{"formula": "monoclinic hafnium oxide", "case": "C interstitial, spin-polarized, total moment 1 μB at charge state +3 and 0 μB at charge state +2, not the lowest-energy structure but a metastable one at charge state +3", "xc": "DD-r2SCAN", "remark": "one charge is never the lowest (negative U); such values missed their lab check", "Eem for electron capture at q = +3 (vertical, if radiative) [eV]": 3.56}